HSE predicts that free-standing 2H-MoTe2 ML with Zr at one Mo site and an H atom adsorbed beside it (remark: the same atoms are lower as another defect; such sites, shapes and spins missed their lab check) has a separation between the Zr atom and its closest neighbour, H, for q = +1 of 1.99 Å, a net Bader charge of Zr in the +1 charge state of 1.60 e, a separation between the H atom and its closest neighbour, Te, for q = +1 of 1.87 Å, a net Bader charge of H in the +1 charge state of -0.26 e, a total magnetic moment (spin only) in charge state 0 of 1 μB and a separation between the Zr atom and its closest neighbour, H, for q = 0 of 1.99 Å.